Calculated properties

[SevenNet-0 (machine-learned potential)] intermetallic ZrZnGa [C2/m, no. 12] (remark: without LO-TO splitting): highest Γ-point phonon frequency = 215 cm⁻¹
[LDA] SrAg5 [P6/mmm], -1.5% biaxial strain in the (11-20) plane: average DOS within approximately ±0.2 eV of the Fermi level = 0.413 states/eV per atom
[r²SCAN] Hf3Zr [Pmm2]: average DOS within approximately ±0.2 eV of the Fermi level = 0.716 states/eV per atom, avg. Fermi velocity v_F = 3.856 10⁵ m/s, direction-averaged Drude plasma frequency = 4.004 eV, (ρλ)_avg over directions = 15.09 10⁻¹⁶ Ω m²
[r²SCAN] Rb2LaBiTe2S2 [P2/m]: harmonic average of the effective mass of holes over crystal directions = 1.054 m0, highest Γ-point phonon frequency of the simulation cell = 211.1 cm⁻¹
[PBEsol] Sr4La2AlInO2 [I4/mmm]: min. optical phonon freq. at Γ (imag. as negative) = -31.81 cm⁻¹
[HISS] MoNbCN [P21/m, no. 11]: average DOS within approximately ±0.2 eV of the Fermi level = 0.273 states/eV per atom
[WC] barium rhodium tantalum oxide Ba2RhTaO6 [Fm-3m, no. 225] (remark: doubtful: it includes the strain energy of another functional's geometry): ΔE_f = -2.54 eV atom⁻¹
[LDA] zirconium molybdenum sulfide ZrMoS4 [Pm, no. 6]: volume per atom = 18.3 Å^3/atom
[r²SCAN] Mg6SO3Se2 [P1, no. 1], (100)-plane biaxial strain: +3%: lattice parameter a = 6.090 Å, lattice parameter b = 6.404 Å, unit cell dimension c = 6.606 Å, mass per unit volume = 2.955 g/cm3, average distance from each atom to its closest neighbor = 2.136 Å, smallest first-neighbour distance of magnesium = 1.983 Å
[rVV10] HfPtSe3Te [P3m1]: min. optical phonon freq. at Γ (imag. as negative) = 22.81 cm⁻¹
[AFQMC] AlSCl [P3m1]: cohesive energy (E_coh) = 4.176 eV atom⁻¹
[r²SCAN] magnesium mercury oxide MgHg3O4 [Cmmm, no. 65]: mass per unit volume = 10.72 g/cm3, average distance from each atom to its closest neighbor = 2.221 Å, lattice parameter a = 6.441 Å, lattice parameter b = 10.17 Å, unit cell dimension c = 3.264 Å, average distance from Hg to its 6 nearest neighbors = 2.459 Å
[PBEsol] yttrium scandium sulfide YScS2 [P4/mmm, no. 123]: incompressibility = 105 GPa
[HSE06] Ti3C2 [P-3m1]: volume per atom = 11.9 Å^3/atom
[HSE06] hexagonal Be3N2, (0001)-plane biaxial strain: +1.2%: strain component in the direction normal to (0001) = -0.410 %
[PBEsol] intermetallic WAl [Fd-3m, no. 227]: average DOS within approximately ±0.2 eV of the Fermi level = 0.244 states/eV per atom, avg. Fermi velocity v_F = 4.360 10⁵ m/s, direction-averaged Drude plasma frequency = 3.113 eV, (ρλ)_avg over directions = 27.58 10⁻¹⁶ Ω m²